According to ωB97M-V//r2SCAN+rVV10, the reaction [C5H7O2]* + Mo(cht)(CO)3 → [C5H7O2]Mo(cht)(CO)2* + CO (Mo(cht)(CO)3 = tricarbonyl(cycloheptatriene)molybdenum) at a full inhibitor layer of acetylacetone (enol) (bound by Hacac + OH* → C5H7O2* + H2O; 3.6 per nm²) on non-crystalline Al2O3 with 7.2 surface OH groups per square nanometer (1.11 nm² periodic slab model) (remark: not checked against measurements; one patch of a glass that a learned potential made; the separated products may be too high; the slab has a lower form) has a reaction energy to the fully separated products, referenced to the separated reactants of 1.13 eV.